Co on Y's site in cubic Y2O3 [Ia-3] (charge -2, spin 1, on the Y site with 6 O at a mean 2.28 Å, about C1 symmetry) was studied in DD-PBE0 on HSE06 geometries, where its net spin on all the Co atoms equals 2.14 electrons, its net spin on all the O atoms equals -0.03 electrons and its net spin on all the Y atoms equals -0.11 electrons.